r2SCAN+rVV10 predicts that Pmn21-HfO2 (polar orthorhombic) as a freestanding (110) slab 5 cation layers thick (indices based on a 3.4 × 5.1 × 3.8 Å unit cell, -3% in-plane biaxial strain, no adsorbates) (remark: not checked against measurements; the k-mesh can miss a band edge) has an electron affinity from the bulk CBM, averaged over both surfaces of 2.80 eV.
r2SCAN+rVV10 predicts that a free-standing (001) film of 4 cation layers cut from non-polar orthorhombic (Pbcn) Hf0.5Zr0.5O2 (indexed on a 5.0 × 5.7 × 5.2 Å cell, Hf and Zr in alternate planes, bare) (remark: not checked against measurements; the k-mesh can miss a band edge) has an electron affinity from the bulk CBM, averaged over both surfaces of 2.42 eV.
r2SCAN+rVV10 gives a free-standing (101) film of 5 cation layers cut from tetragonal (P42/nmc) ZrO2 (indexed on a 3.6 × 3.6 × 5.2 Å cell, with 2 × (O replaced by 2 F) on each face per 45 Å² cell) (remark: not checked against measurements; the k-mesh can miss a band edge) an electron affinity from the bulk CBM, averaged over both surfaces of 4.51 eV.
HSE06 on r2SCAN+rVV10 geometries predicts that the 6-cation-layer brookite TiO2(100) slab in vacuum (indexing cell 9.2 Å × 5.4 Å × 5.1 Å, NH3 uptake of 1 per 28 Å² per side) (remark: not checked against measurements; sensitive to the arrangement of H; the k-mesh can miss a band edge) has an electron affinity from the bulk CBM, averaged over both surfaces of 3.00 eV.
one-shot HSE06 on r2SCAN+rVV10 orbitals and geometries predicts that an unsupported (11-20) nanosheet of 10 cation layers taken from the wurtzite polymorph of AlN (P6_3mc) (H2O coverage of 3 per 27 Å² on each side) (remark: not checked against measurements; sensitive to the arrangement of H; the k-mesh can miss a band edge) has an electron affinity from the bulk CBM, averaged over both surfaces of 1.17 eV.